Within optB88-vdW, Na2HfCl4Br2 (I4/m) is found to have a mean atomic volume of 27.5 Å³/atom.

Within SevenNet-l3i5 (machine-learned potential), Y3Al4Ge2 (P-62m) is found to have a single-crystal elastic constant C44 of 35.97 GPa, a Poisson's ratio (Voigt–Reuss–Hill average) of 0.330, a polycrystalline longitudinal sound velocity of 4.950 km s⁻¹, a transverse elastic wave velocity in the polycrystal of 2.495 km s⁻¹ and a Debye temperature from elastic constants of 304.3 K.

CaIrSn (P4/nmm) (at 4.5 GPa) was studied in r2SCAN+SOC, where its D(E) averaged from about 0.2 eV below to about 0.2 eV above EF equals 0.459 states/eV per atom.

ScHfZr3 (Cm) was studied in HSE06, where its mean atomic volume equals 23.4 Å³/atom.